1. Ir2InB [Cmcm], -0.5% uniaxial strain along [010]: PET-OMat-S (machine-learned potential) cell volume per atom 14.0 Å^3/atom
2. monoclinic Nb2Si3Zr2 [No. 12]: PET-OMat-S (machine-learned potential) cell volume per atom 18.2 Å^3/atom